We ran r2SCAN+rVV10 on polar orthorhombic (Pca21) HfO2 with N on 3.12% of the anion sites and compensating vacancies on 1.56% of the O sites ((111) film, biaxial strain of +2%, Hf32O61N2 cell, uniform switching where the spacer layers take over the polar role and vice versa) (remark: not checked against measurements) and found that its energy of the reversed state relative to the start, with the dopants left in place is 24.7 meV per formula unit, its spontaneous polarization (half the charge switched along c) is 45.8 μC/cm² and its spontaneous polarization (normal to the film) is 26.1 μC/cm².
When polar orthorhombic (Pca21) Hf0.5Zr0.5O2 with Zn on 6.25% of the cation sites and W on 6.25% of the cation sites (unstressed, a single quasi-random Hf14Zr14Zn2W2O64 supercell, uniform P reversal in which polar and spacer layers trade places) is calculated with LDA (remark: not checked against measurements), the energy of the reversed state relative to the start, with the dopants left in place is 6.9 meV per formula unit and the spontaneous polarization (half the charge switched along c) is 55.9 μC/cm².
When ferroelectric orthorhombic Hf0.5Zr0.5O2 (space group Pca21) with 1.56% of the anion sites occupied by Se (unstressed, a single quasi-random Hf16Zr16O63Se supercell, uniform P reversal in which polar and spacer layers trade places) is calculated with r2SCAN+rVV10 (remark: not checked against measurements), the energy of the reversed state relative to the start, with the dopants left in place is 28.5 meV per formula unit and the spontaneous polarization (half the charge switched along c) is 50.4 μC/cm².
When polar orthorhombic (Pca21) ZrO2 with Mg on 6.25% of the cation sites and W on 6.25% of the cation sites (unstressed, a single quasi-random Zr28Mg2W2O64 supercell, uniform P reversal in which polar and spacer layers trade places) is calculated with r2SCAN+rVV10 (remark: not checked against measurements), the energy of the reversed state relative to the start, with the dopants left in place is 4.6 meV per formula unit and the spontaneous polarization (half the charge switched along c) is 52.5 μC/cm².